DFT results

crystal; space group; method; remark; result
PtPdTeSe3; Pc, monoclinic; optB88-vdW; doubtful: it relaxed to a cell whose proportions differ from the given one's by over 8%; calculated Eg^dir 0.545 eV
KAlHf2O6; Fm-3m, cubic; PBE; -; E_f -2.27 eV per atom